{"compound": "Heusler Fe2TiSn", "space_group": "Fm-3m, #225", "system": "(111) slab, Fe-terminated, with Sn beneath and, on the other side, Ti-terminated, with Fe beneath", "method": "r2SCAN", "average surface energy of the two slab faces [J/m2]": 1.93, "mean direction-averaged surface stress (tensile positive) [N/m]": -0.4}
{"compound": "LaY7O12", "space_group": "I212121", "system": "(011) surface, ending in YO3 over 2 Y and, on the other side, ending in O over LaO", "method": "r2SCAN", "average surface energy of the two slab faces [J/m2]": 1.24, "occupied surface-state energy relative to the VBM [eV]": 0.19, "unoccupied surface-state position below the conduction band edge [eV]": 0.57, "mean direction-averaged surface stress (tensile positive) [N/m]": 0.4}
{"compound": "CsCoCl3·2H2O", "space_group": "Pcca, #54", "system": "(100) slab, CsCl-terminated, with H beneath and, on the other side, H-terminated, with Cl beneath", "method": "r2SCAN+U", "average surface energy of the two slab faces [J/m2]": 0.24, "mean direction-averaged surface stress (tensile positive) [N/m]": 0.3}
{"compound": "Y5Hf3N8", "space_group": "R-3m", "system": "(10-11) surface, ending in half a plane of Y2Hf2 over 4 N", "method": "r2SCAN", "average surface energy of the two slab faces [J/m2]": 2.70, "mean direction-averaged surface stress (tensile positive) [N/m]": -0.7}
{"compound": "V7S8", "space_group": "P-1, #2", "system": "(-221) slab, V7S8-terminated, with V7S8 beneath", "method": "r2SCAN", "average surface energy of the two slab faces [J/m2]": 1.28, "mean direction-averaged surface stress (tensile positive) [N/m]": 0.0}
{"compound": "SrYSi4N7", "space_group": "P63mc", "system": "(0001) surface, ending in Si over SrN3 and, on the other side, ending in Y over N", "method": "r2SCAN", "average surface energy of the two slab faces [J/m2]": 1.83, "mean direction-averaged surface stress (tensile positive) [N/m]": 1.2}
{"compound": "HfRuSi", "space_group": "P-62m", "system": "(0001) surface, ending in Hf3Si over Ru3Si2 and, on the other side, ending in Ru3Si2 over Hf3Si", "method": "r2SCAN", "average surface energy of the two slab faces [J/m2]": 2.79, "mean direction-averaged surface stress (tensile positive) [N/m]": 2.0}
{"compound": "Cu3Nb(PO4)4", "space_group": "Pm, #6", "system": "(010) slab, terminated by 2 O, with CuNbP2O4 beneath and, on the other side, terminated by 2 O, with Cu2P2O4 beneath", "method": "r2SCAN", "average surface energy of the two slab faces [J/m2]": 0.49, "mean direction-averaged surface stress (tensile positive) [N/m]": 0.8}
{"compound": "Zr6AuBi", "space_group": "Pm-3, #200", "system": "(110) slab, terminated by a half layer of AuBi, with 2 Zr beneath", "method": "r2SCAN", "average surface energy of the two slab faces [J/m2]": 1.69, "mean direction-averaged surface stress (tensile positive) [N/m]": 1.7}
{"compound": "Mg3HgTe4", "space_group": "P-43m", "system": "(110) surface, ending in Mg2Te2 over MgHgTe2 and, on the other side, ending in MgHgTe2 over Mg2Te2", "method": "r2SCAN+rVV10", "average surface energy of the two slab faces [J/m2]": 0.41, "mean direction-averaged surface stress (tensile positive) [N/m]": 0.2}
{"compound": "Ba2InIrO6", "space_group": "C2/m, #12", "system": "(20-1) slab, In-terminated, with Ba beneath and, on the other side, Ba-terminated, with O beneath", "method": "r2SCAN", "average surface energy of the two slab faces [J/m2]": 0.88, "mean direction-averaged surface stress (tensile positive) [N/m]": 0.7}
{"compound": "Hg2CdZnS4", "space_group": "I-42m", "system": "(110) surface, ending in CdZnS2 over S and, on the other side, ending in S over 2 Hg", "method": "r2SCAN", "average surface energy of the two slab faces [J/m2]": 0.36, "occupied surface-state energy relative to the VBM [eV]": 0.13, "mean direction-averaged surface stress (tensile positive) [N/m]": 0.2}
{"compound": "SrPdPt", "space_group": "Imma, #74", "system": "(001) slab, terminated by a half layer of Sr, with 2 Pd beneath and, on the other side, terminated by a half layer of Sr, with 2 Pt beneath", "method": "r2SCAN", "average surface energy of the two slab faces [J/m2]": 1.13, "mean direction-averaged surface stress (tensile positive) [N/m]": 1.5}
{"compound": "monoclinic Cr3Se4", "space_group": "C2/m", "system": "(001) surface, ending in half a plane of Cr over Se", "method": "r2SCAN", "average surface energy of the two slab faces [J/m2]": 0.89, "mean direction-averaged surface stress (tensile positive) [N/m]": 0.5}
{"compound": "breithauptite (NiSb)", "space_group": "P63/mmc", "system": "(10-11) surface, ending in Ni over Sb and, on the other side, ending in Sb over Ni", "method": "r2SCAN", "average surface energy of the two slab faces [J/m2]": 1.10, "mean direction-averaged surface stress (tensile positive) [N/m]": 0.5}
{"compound": "Ca3Au4", "space_group": "R-3, #148", "system": "(10-11) slab, Au-terminated, with Ca, Au and Ca beneath and, on the other side, Au-terminated, with Ca beneath", "method": "r2SCAN", "average surface energy of the two slab faces [J/m2]": 0.82, "mean direction-averaged surface stress (tensile positive) [N/m]": 0.7}
{"compound": "Pb9O4Br10", "space_group": "P4/n, #85", "system": "(100) slab, Br-terminated, with Br and Pb beneath and, on the other side, Pb-terminated, with 2 Br beneath", "method": "r2SCAN+rVV10", "average surface energy of the two slab faces [J/m2]": 0.37, "mean direction-averaged surface stress (tensile positive) [N/m]": 0.1}
{"compound": "YbGa2Al2", "space_group": "I4/mmm, #139", "system": "(101) slab, Yb-terminated, with Al beneath and, on the other side, Al-terminated, with Ga beneath", "method": "r2SCAN", "average surface energy of the two slab faces [J/m2]": 1.02, "mean direction-averaged surface stress (tensile positive) [N/m]": 0.7}
{"compound": "Ca2AuZn", "space_group": "Amm2, #38", "system": "(011) slab, Ca-terminated, with Au beneath and, on the other side, Ca-terminated, with Zn beneath", "method": "r2SCAN", "average surface energy of the two slab faces [J/m2]": 0.78, "mean direction-averaged surface stress (tensile positive) [N/m]": 0.7}
{"compound": "Mn2GeC", "space_group": "P63/mmc", "system": "(10-11) surface, ending in Mn over C and, on the other side, ending in Ge over Mn and C", "method": "r2SCAN", "average surface energy of the two slab faces [J/m2]": 1.43, "mean direction-averaged surface stress (tensile positive) [N/m]": 1.7}
{"compound": "Ba3MnSn2O9", "space_group": "P-3m1, #164", "system": "(10-10) slab, terminated by a half layer of O, with BaMnO beneath and, on the other side, terminated by a half layer of O, with BaSnO, 2 O and BaSnO beneath", "method": "r2SCAN+U", "average surface energy of the two slab faces [J/m2]": 1.19, "occupied surface-state energy relative to the VBM [eV]": 0.76, "mean direction-averaged surface stress (tensile positive) [N/m]": -0.7}
{"compound": "Ni31Si12", "space_group": "P321", "system": "(0001) surface, ending in 3 Ni over Ni and, on the other side, ending in 3 Ni over Si", "method": "r2SCAN", "average surface energy of the two slab faces [J/m2]": 2.11, "mean direction-averaged surface stress (tensile positive) [N/m]": 1.4}
{"compound": "GaAl3N4", "space_group": "Pm", "system": "(011) surface, ending in Al2N2 over GaAlN2 and, on the other side, ending in GaAlN2 over Al2N2", "method": "r2SCAN", "average surface energy of the two slab faces [J/m2]": 2.27, "occupied surface-state energy relative to the VBM [eV]": 0.41, "unoccupied surface-state position below the conduction band edge [eV]": 0.85, "mean direction-averaged surface stress (tensile positive) [N/m]": -1.7}
{"compound": "Sc2Mn3Ru", "space_group": "C2/m, #12", "system": "(110) slab, Mn-terminated, with Sc beneath and, on the other side, Sc-terminated, with Mn2Ru beneath", "method": "r2SCAN", "average surface energy of the two slab faces [J/m2]": 1.89, "mean direction-averaged surface stress (tensile positive) [N/m]": 0.7}
{"compound": "AgPdAuF6", "space_group": "P42nm", "system": "(101) surface, ending in AgF over F and, on the other side, ending in AuF over F", "method": "r2SCAN", "average surface energy of the two slab faces [J/m2]": 0.14, "mean direction-averaged surface stress (tensile positive) [N/m]": 0.3}
{"compound": "K4(H6TeO6)(P4O12)·2H2O", "space_group": "C2/c, #15", "system": "(001) slab, H-terminated, with O, KHO (out of KH2O3) and OP beneath and, on the other side, terminated by 2 H, with HO2 (out of KH2O3), O and Te beneath", "method": "r2SCAN", "average surface energy of the two slab faces [J/m2]": 0.27, "occupied surface-state energy relative to the VBM [eV]": 0.37, "unoccupied surface-state position below the conduction band edge [eV]": 0.30, "mean direction-averaged surface stress (tensile positive) [N/m]": 0.3}
{"compound": "Sr2Mg3Cu2", "space_group": "C2/m, #12", "system": "(001) slab, Mg-terminated, with Cu beneath and, on the other side, Cu-terminated, with Sr beneath", "method": "r2SCAN", "average surface energy of the two slab faces [J/m2]": 0.73, "mean direction-averaged surface stress (tensile positive) [N/m]": 0.6}
{"compound": "SrLaPd4", "space_group": "F-43m", "system": "(111) surface, ending in Sr over 3 Pd and, on the other side, ending in Pd over La", "method": "r2SCAN", "average surface energy of the two slab faces [J/m2]": 1.11, "mean direction-averaged surface stress (tensile positive) [N/m]": 2.8}
{"compound": "TaFeCoGa", "space_group": "F-43m, #216", "system": "(111) slab, terminated by 0.25 Co (out of Co), with Ta beneath and, on the other side, terminated by 0.75 Co (out of Co), with Ga beneath", "method": "r2SCAN", "average surface energy of the two slab faces [J/m2]": 2.84, "mean direction-averaged surface stress (tensile positive) [N/m]": 2.2}
{"compound": "Ba5V5O14", "space_group": "P-3m1, #164", "system": "(10-10) slab, Ba2VO2-terminated, with O beneath", "method": "r2SCAN", "average surface energy of the two slab faces [J/m2]": 0.92, "mean direction-averaged surface stress (tensile positive) [N/m]": 0.8}
{"compound": "Mg5Ta3N8", "space_group": "R-3m, #166", "system": "(0001) slab, terminated by a half layer of Mg, with 4 N beneath", "method": "r2SCAN", "average surface energy of the two slab faces [J/m2]": 2.18, "mean direction-averaged surface stress (tensile positive) [N/m]": -1.8}
{"compound": "CuMg6ZnO8", "space_group": "P4/mmm", "system": "(100) surface, ending in CuMg2ZnO4 over Mg4O4 and, on the other side, ending in Mg4O4 over CuMg2ZnO4", "method": "r2SCAN", "average surface energy of the two slab faces [J/m2]": 0.98, "mean direction-averaged surface stress (tensile positive) [N/m]": 4.1}